First-principles data

With r²SCAN, we obtain for Zr at the Σ13 (510)[001] symmetric tilt grain boundary in bcc Mo (substituting on the most open Mo site, one solute atom per 0.76 nm²) (remark: this method missed its lab check) a segregation energy from a substitutional site in bulk Mo (negative if bound) of -1.27 eV.